Simulation summary

ZrNbAlC (space group P63mc) / r2SCAN / average Bader charge of Zr 1.49 e / average Bader charge of Nb 1.10 e / average Bader charge of Al -0.60 e / average Bader charge of C -1.99 e
As3 La8 P1 S4 (space group #166) / r2SCAN+rVV10 / average Bader charge of La 1.64 e / average Bader charge of As -1.76 e / average Bader charge of P -1.84 e / average Bader charge of S -1.50 e